At the DFT (r2SCAN) level, V_O + 2 F near the a-HfO2/a-SiO2 interface (1.2 Å into the amorphous HfO2 from interface 1) (remark: one site in one model; a nearby site is lower; a lower state of another sort isn't counted; a lower structure may be missing; includes a wider rearrangement of the stack; not checked against measurements) shows a ΔE_pass relative to F2 molecules, E_F at mid-gap of a-HfO2 (negative = exothermic) of -9.22 eV and a passivation energy, 2 HF in and H2 out, exothermic < 0, Fermi level at amorphous HfO2 mid-gap of -3.58 eV.
According to HSE06 on r2SCAN geometries, an additional lead atom in the amorphous Al2O3 matrix (charge +2, Fermi level at mid-gap, mean over cells' lowest sites) (remark: not checked against measurements; a learned potential made the glass; the glass settled further in some cells) has an E_sol vs. isolated Pb atom of -1.22 eV.